BiNi4P3Te4 (#156) by rVV10 => cell volume per atom 21.1 Å3/atom
ordered LiTa0.5Nb0.5O3 (#38), -0.5% biaxial strain in the (001) plane by PBEsol (remark: without LO-TO splitting) => highest phonon wavenumber at q = 0 (without LO–TO splitting) 875 cm^-1
NbCuCo4 (F-43m) by PBEsol => lowest optical-branch frequency at the BZ center (negative for an imaginary mode) 109.1 cm^-1
Cd3PbSe3Te (#25), -3% biaxial strain in the (010) plane by PBEsol => E_strained − E_unstrained 7.811 meV per atom, mean in-plane stress σ_∥ (positive = tensile) -1.228 GPa
GaAl2P2Sb (I-4m2), at 2 GPa by r²SCAN => ΔV/V_0 -2.482 %
MgPb3S2Se2 (#166) by HSE06 => theoretical density 7.039 g/cm³, avg. NN distance r_NN 2.916 Å, lattice parameter a 4.142 Å, length of lattice vector c 41.35 Å, mean distance d_avg of the 6 nearest atoms from the Mg site 2.744 Å
InAu2Ca (#123) by vdW-DF-cx => enthalpy of formation -0.57 eV per atom
ZrVW2 (P4/mmm) by SevenNet-l3i5 (machine-learned potential) (remark: doubtful: it relaxed to a cell whose proportions differ from the given one's by over 8%) => cell volume per atom 17.6 Å3/atom
ordered Mg1.5Hg0.5MnS3 (#156) by r²SCAN+rVV10 (remark: not the ground state) => cell volume per atom 22.8 Å3/atom
VCu2NaSe4 (#111), on the lattice of AgCu2VSe4 by HSE06 => calculated minimum vertical band gap 2.106 eV
RbAu3Si (R3m), +1% biaxial strain in the (11-20) plane by r²SCAN => cell volume per atom 23.7 Å3/atom
HRhS2 (#31), -2% biaxial strain in the (010) plane by rVV10 => cell volume per atom 16.0 Å3/atom